r2SCAN on HSE06 geometries gives the Ti–C complex (Ti_Hf–C_O) in monoclinic HfO₂ (space group P2₁/c) (charge -1, spin 1/2, on the O site with 4 Hf at a mean 2.20 Å, about C1 symmetry, nucleus: O with 3 Hf at 2.04 to 2.15 Å, 2.93 Å from the atom with the most spin) (remark: this charge is never the stable one; in a test radical the isotropic part was over 25% off the all-electron value) an isotropic hyperfine interaction with the oxygen-17 nucleus of -9.79 MHz and a ¹⁷O dipolar hyperfine coupling T (A∥ = a_iso + 2T) of -4.27 MHz.
DD-PBE0 on HSE06 geometries gives the Y–Cl complex (Y_Al–Cl_O) in α-Al₂O₃ (space group R3̄c) (charge +2, spin 1/2, about C1 symmetry, nucleus: O with 3 Al at 1.87 to 2.00 Å, with the most spin) an isotropic hyperfine interaction with the oxygen-17 nucleus of -51.8 MHz, a ¹⁷O dipolar hyperfine coupling T (A∥ = a_iso + 2T) of -115 MHz, a ¹⁷O nuclear quadrupole coupling e²Qq/h of -12.3 MHz and a spin density integrated over the atom's Voronoi cell of 0.715 electrons.